First-principles data

Task: estimate the r²SCAN+rVV10 result for TiBr4 adsorbed on amorphous SiO2 with 4.1 OH per nm² (1.45 nm² cell) (remark: one patch of a glass that a learned potential made; the reference surface relaxed to a lower form; the slab has a lower form).
Answer: adsorption-induced change in cell dipole moment, positive with the positive end outward -0.38 e Å, ΔE_ZPE of adsorption 0.01 eV and entropy change on adsorption (harmonic approximation, 250 °C, 1 bar) -183 J/(mol K)

Task: estimate the r²SCAN+rVV10 result for H2 adsorbed on a full inhibitor layer of hexafluoroacetylacetone (enol) (bound by Hhfac + NH2* → C5HO2F6* + NH3; 1.7 per nm²) on NH2/NH-terminated amorphous Si3N4 (4.3 NH2/nm², 4.3 NH/nm²) (1.16 nm² cell) (remark: one patch of a glass that a learned potential made; the slab has a lower form).
Answer: adsorption-induced change in cell dipole moment, positive with the positive end outward 0.01 e Å, ΔE_ZPE of adsorption 0.04 eV and entropy change on adsorption (harmonic approximation, 250 °C, 1 bar) -58 J/(mol K)

Q: What does r²SCAN+rVV10 give for butanoic acid adsorbed on bare W(110) (1.13 nm² cell) (remark: the adsorbed molecule has a nearly broken bond)?
A: The adsorption-induced change in cell dipole moment, positive with the positive end outward is 0.47 e Å, the adsorbate-induced work function shift is -0.76 eV, the ΔE_ZPE of adsorption is -0.04 eV and the entropy change on adsorption (harmonic approximation, 250 °C, 1 bar) is -205 J/(mol K).

Task: estimate the r²SCAN+rVV10 result for AsH3 adsorbed on bare (100)-oriented Si surface reconstructed into a p(2×2) pattern of tilted dimers (1.18 nm² cell).
Answer: adsorption-induced change in cell dipole moment, positive with the positive end outward 0.49 e Å, ΔE_ZPE of adsorption 0.07 eV and entropy change on adsorption (harmonic approximation, 250 °C, 1 bar) -140 J/(mol K)

Task: estimate the r²SCAN+rVV10 result for SiH4 adsorbed on amorphous HfO2 with 6.7×10¹⁴ OH/cm² (1.19 nm² cell) (remark: one patch of a glass that a learned potential made).
Answer: adsorption-induced change in cell dipole moment, positive with the positive end outward 0.04 e Å, ΔE_ZPE of adsorption 0.05 eV and entropy change on adsorption (harmonic approximation, 250 °C, 1 bar) -113 J/(mol K)

Task: estimate the r²SCAN+rVV10 result for (dimethylamino)trimethylsilane adsorbed on Mo(110) with a (2×1) overlayer of 0.5 ML O in threefold hollow sites (1.12 nm² cell).
Answer: adsorption-induced change in cell dipole moment, positive with the positive end outward 0.61 e Å, adsorbate-induced work function shift -0.98 eV, ΔE_ZPE of adsorption 0.07 eV and entropy change on adsorption (harmonic approximation, 250 °C, 1 bar) -211 J/(mol K)

Q: What does r²SCAN+rVV10 give for HfCl4 adsorbed on bare C54-TiSi2(001) (1.57 nm² cell) (remark: the slab has a lower form)?
A: The adsorption-induced change in cell dipole moment, positive with the positive end outward is -0.63 e Å, the adsorbate-induced work function shift is 0.70 eV, the ΔE_ZPE of adsorption is 0.04 eV and the entropy change on adsorption (harmonic approximation, 250 °C, 1 bar) is -194 J/(mol K).

Q: What does r²SCAN+rVV10 give for H2O adsorbed on a full inhibitor layer of aniline (bound by aniline + OH* → C6H6N* + H2O; 4.5 per nm²) on amorphous Al2O3 with 7.2 OH per nm² (1.11 nm² cell) (remark: one patch of a glass that a learned potential made; the slab has a lower form)?
A: The adsorption-induced change in cell dipole moment, positive with the positive end outward is 0.24 e Å, the ΔE_ZPE of adsorption is 0.12 eV and the entropy change on adsorption (harmonic approximation, 250 °C, 1 bar) is -160 J/(mol K).

Q: What does r²SCAN+rVV10 give for butanethiol adsorbed on Si0.5Ge0.5(100), with OH on each dimer's Si and H on its Ge, on alternate sides of the row (1.22 nm² cell) (remark: one random arrangement of the alloy)?
A: The adsorption-induced change in cell dipole moment, positive with the positive end outward is 0.15 e Å, the ΔE_ZPE of adsorption is 0.04 eV and the entropy change on adsorption (harmonic approximation, 250 °C, 1 bar) is -174 J/(mol K).

Task: estimate the r²SCAN+rVV10 result for H2O adsorbed on a full inhibitor layer of butanethiol (bound by BuSH + OH* → C4H9S* + H2O; 5.6 per nm²) on Cu2O(100) with 5.6 bridging OH per nm² (a model of copper's native oxide) (1.43 nm² cell).
Answer: adsorption-induced change in cell dipole moment, positive with the positive end outward 0.19 e Å, ΔE_ZPE of adsorption 0.03 eV and entropy change on adsorption (harmonic approximation, 250 °C, 1 bar) -88 J/(mol K)

Task: estimate the r²SCAN+rVV10 result for butanethiol adsorbed on clean TiN(100) (1.16 nm² cell).
Answer: adsorption-induced change in cell dipole moment, positive with the positive end outward 0.30 e Å, adsorbate-induced work function shift -0.48 eV, ΔE_ZPE of adsorption 0.02 eV and entropy change on adsorption (harmonic approximation, 250 °C, 1 bar) -181 J/(mol K)

Q: What does r²SCAN+rVV10 give for benzoic acid adsorbed on bare Ru(0001) surface (1.01 nm² cell)?
A: The adsorption-induced change in cell dipole moment, positive with the positive end outward is 0.60 e Å, the adsorbate-induced work function shift is -1.12 eV, the ΔE_ZPE of adsorption is -0.11 eV and the entropy change on adsorption (harmonic approximation, 250 °C, 1 bar) is -217 J/(mol K).

Q: What does r²SCAN+rVV10 give for tricarbonyl(trimethylenemethane)ruthenium adsorbed on amorphous MoO3 with 4.1 OH per nm² (a model of molybdenum's native oxide) (1.46 nm² cell) (remark: one patch of a glass that a learned potential made)?
A: The adsorption-induced change in cell dipole moment, positive with the positive end outward is 0.11 e Å, the ΔE_ZPE of adsorption is 0.02 eV and the entropy change on adsorption (harmonic approximation, 250 °C, 1 bar) is -178 J/(mol K).

Task: estimate the r²SCAN+rVV10 result for butanal adsorbed on AlN(0001), with NH2 on three in four of the top Al atoms and NH3 on the rest (1.00 nm² cell) (remark: a lower, reacted state exists; the polar slab has an unscreened field).
Answer: adsorption-induced change in cell dipole moment, positive with the positive end outward -0.03 e Å, ΔE_ZPE of adsorption 0.02 eV and entropy change on adsorption (harmonic approximation, 250 °C, 1 bar) -158 J/(mol K)